Task: estimate the DFT-PBEsol result for the GaAgCs2Cl6(110) surface (Fm-3m, No. 225) (10.8 Å film).
Answer: E_surf 0.19 J/m^2

Task: estimate the r²SCAN+D3(BJ)-ATM result for the AlAg6(001) surface (C2/m, No. 12) (6.3 Å film).
Answer: E_surf 1.32 J/m^2

Task: estimate the DFT-r2SCAN result for the V2Ti(10-10) surface (P63/mmc, No. 194) (13.0 Å film).
Answer: E_surf 2.11 J/m^2

Task: estimate the Stillinger-Weber (force field) result for the (010) surface of Cd2HgTe3 (Imm2) (13.8 Å film).
Answer: E_surf 0.59 J/m^2

Task: estimate the DFT-r2SCAN result for the ordered Pt3Ge1.5Si0.5(010) surface (Amm2, No. 38) (7.0 Å film).
Answer: E_surf 1.20 J/m^2

Task: estimate the DFT-HSE06 result for the Cd3PbS4(010) surface (Cm, No. 8) (10.5 Å film).
Answer: E_surf 0.28 J/m^2

Q: What does PET-MAD-S 1.6 (machine-learned potential) give for the GaCuPt2(100) surface (I4/mmm, No. 139) (4.0 Å film)?
A: The E_surf is 1.80 J/m^2.

Q: What does MACE-MPA-0 (machine-learned potential) give for the AgYCaS3(100) surface (P21/m, No. 11) (21.9 Å film)?
A: The E_surf is 0.78 J/m^2.

Task: estimate the DFT-PBEsol result for the (010) surface of AuTe2Cl (Cm) (8.0 Å film).
Answer: E_surf 0.27 J/m^2

Task: estimate the HSEsol result for the AgCsCl2(100) surface (P4/nmm, No. 129) (9.9 Å film) (remark: doubtful: it includes the strain energy of another functional's geometry).
Answer: E_surf 0.19 J/m^2

Q: What does DFT-HSE06 give for the ordered Ga0.25Al0.75P0.75As0.25(11-20) surface (P3m1, No. 156) (3.9 Å film)?
A: The E_surf is 0.68 J/m^2.

Task: estimate the DFT-HSE06 result for the (110) surface of PtNiSb4 (P2/m) (9.5 Å film) (remark: doubtful: it includes the strain energy of another functional's geometry).
Answer: E_surf 0.66 J/m^2

Q: What does DFT-r2SCAN give for the ordered Cd0.6Hg0.4S0.4Te0.6(11-20) surface (R3m, No. 160) (4.4 Å film)?
A: The E_surf is 0.17 J/m^2.

Task: estimate the DFT-PBEsol result for the β-TaNO(100) surface (4.9 Å film).
Answer: E_surf 1.24 J/m^2

Task: estimate the GAM result for the Hf3Si(111) surface (Pm-3m, No. 221) (4.9 Å film) (remark: doubtful: it includes the strain energy of another functional's geometry).
Answer: E_surf 2.12 J/m^2

Task: estimate the DFT (LDA) result for the ordered In0.5Ga0.5Te(101) surface (I4/mcm, No. 140) (7.8 Å film) (remark: doubtful: it includes the strain energy of another functional's geometry).
Answer: E_surf 0.53 J/m^2